According to transition-state theory on rev-vdW-DF2//r²SCAN+rVV10, methanethiol adsorbed on amorphous SiO2 with 4.1 OH per nm² (1.45 nm² cell) (remark: not checked against measurements; one patch of a glass that a learned potential made; the slab has a lower form) has a Arrhenius activation energy of molecular desorption (250 °C) of 0.55 eV, a log10 of the rate constant of molecular desorption in s⁻¹ (150 °C) of 8.9, a log10 of the rate constant of molecular desorption in s⁻¹ (250 °C) of 10.2, a log10 of the rate constant of molecular desorption in s⁻¹ (350 °C) of 11.1 and a log10 of the rate constant of molecular desorption in s⁻¹ (450 °C) of 11.6.